DFT results

Crystal  Symmetry  Theory  Remark  Formation energy [eV/atom]
Fr2Mn2Br5Cl  Amm2  HSE06 hybrid DFT  not the ground state  -1.67
trigonal RbNaZn₂P₂  P3̄m1, #164  r2SCAN+D4  doubtful: it includes the strain energy of another functional's geometry  -0.53
tetragonal ordered MgS₀.₂Te₀.₈  I4̄, #82  HSE06 hybrid DFT  -  -1.13
tetragonal In₃Ga₂Al₂Sb₇  I4̄m2, #119  DFT-LDA  doubtful: it includes the strain energy of another functional's geometry  -0.08
monoclinic NaZrAsO₅  C2/c, #15  SevenNet-0 (machine-learned potential)  -  -2.24
InGa3Sb2As2  Pmm2  r2SCAN+SOC  doubtful: it includes the strain energy of another functional's geometry  -0.30
Zn2SSe  P-4m2  DFT (PBEsol)  -  -0.74
tetragonal BaZrN₂  I4̄2d, #122  SevenNet-0+D3(BJ) (machine-learned potential)  -  -1.29
Sn3Pb3C4Ge2  Cm  rev-vdW-DF2  doubtful: it includes the strain energy of another functional's geometry  0.91
hexagonal LiTaSe₂  P6̄m2, #187  DFT (PBEsol)  -  -0.97
Rb2MnSnS4  I-42m  DFT-LDA  doubtful: it includes the strain energy of another functional's geometry  -0.88
trigonal SrCaCd₂Sn₂  P3m1, #156  BEEF-vdW  -  -0.50